First-principles data

initially bare amorphous HfO₂ surface with O replaced by 2 Cl (5.0 per nm²), recoil ejection of HfCl3 from the surface, kick along the outward surface normal applied to HfCl₃ as a unit, 1 Hf-O and 2 Hf-Cl surface bonds, Hf 1.94 Å beneath the topmost atom, 1.19 nm² supercell, T = 0 K by r2SCAN molecular dynamics (remark: not checked against measurements; may be off, as the trajectory didn't conserve energy well; a learned potential made the glass) → kinetic energy left in the outward centre-of-mass motion of HfCl₄ once free of the surface, estimated for a recoil of 2.429 eV 0.06 eV